Calculations on Sr4BiO6 [R-3c] with DFT (r2SCAN) yield a Sr RMS displacement per axis at 0 K of 0.042 Å, a Bi RMS displacement per axis at 0 K of 0.029 Å and an O RMS displacement per axis at 0 K of 0.068 Å.
With DFT (r2SCAN), we obtain for Ag₃Cu₃P₂S₈ [No. 1] an Ag RMS displacement per axis at 0 K of 0.054 Å, a Cu RMS displacement per axis at 0 K of 0.055 Å, a P RMS displacement per axis at 0 K of 0.046 Å and a S RMS displacement per axis at 0 K of 0.052 Å.